With DFT-HSE06, we obtain for the Sn-H pair (Sn_Ga–H_i) in GaAs (gallium(III) arsenide) (charge +1, spin 1/2, about C3v symmetry, nucleus: As with 3 Ga at 2.47 Å and 1 Sn at 2.60 Å, 2.6 Å from the atom with the most spin, mean of 3 alike) (remark: this charge is never the stable one; the isotropic part lacks core polarization; in a test radical the isotropic part was over 25% off the all-electron value) an isotropic ⁷⁵As hyperfine coupling a of 28.4 MHz and an axial ⁷⁵As hyperfine coupling b (A∥ = a + 2b) of 27.1 MHz.